First-principles data

Within PET-MAD scaled to r2SCAN+U, in a cluster expansion on structures that the potential relaxed and DFT didn't, AgCuRh2O4 [R-3m, no. 166] (pair: Ag Cu) is found to have a degree of antisite disorder at T = 1000 K from an ML-potential cluster expansion rescaled to DFT of 32.4 % and a chemical ordering energy from a cluster expansion fitted to a machine-learning potential and rescaled to DFT of 14 meV/atom.

TiVB2 [Amm2, no. 38] (pair: Ti V) was studied in PET-OMATPES, in a cluster expansion on structures that the potential relaxed and DFT didn't (remark: not scaled to DFT), where its degree of antisite disorder at T = 1000 K from an ML-potential cluster expansion rescaled to DFT equals 50 % and its chemical ordering energy from a cluster expansion fitted to a machine-learning potential and rescaled to DFT equals 6 meV/atom.